Computed values

TaN (tantalum mononitride) (space group Fm-3m, cubic), (111) cleavage, fracture surfaces ending in Ta and N layers respectively, originally 1.27 Å apart
functional: PBEsol on rescaled r2SCAN geometries
remark: not checked against measurements; in r2SCAN the structure is unstable, or nearly so, even before it's strained
peak traction (in rigid separation, estimated at r2SCAN's peak opening): 45.6 GPa

ZnSe (zinc(II) selenide) (space group F-43m, cubic), (111) cleavage, fracture surfaces ending in Zn and Se layers respectively, originally 2.45 Å apart
functional: r2SCAN+rVV10 on r2SCAN geometries
remark: not checked against measurements
peak traction (in rigid separation, estimated at r2SCAN's peak opening): 14.4 GPa